With DFT-r2SCAN, we obtain for an N vacancy near the interface of HfO2 on GaN(0001) (1.5 Å into the GaN from interface 1, the Ga face, (0001), of GaN against HfO2, at a site bonded to 4 Ga) (remark: one site in one model; one charge is only metastable; the defect moves or rebonds away from this site; includes a wider rearrangement of the stack; the same calculation in HSE06 missed its lab check) a thermodynamic charge-state transition energy (+1/0) from the valence band top of GaN of 4.08 eV and a thermodynamic charge-state transition energy (+1/-1) from the valence band top of GaN of 3.07 eV. Calculations on an In atom (bonded to 6 O at 2.10 to 2.37 Å) in amorphous In-Ga-Zn oxide (In:Ga:Zn = 4:1:1) (defect-free, quenched sample 6) with HSE06 on r2SCAN geometries (remark: such values missed their lab check, which had only other elements; a learned potential made the glass) yield a C_Q (e²qQ/h) of ¹¹⁵In of 222 MHz.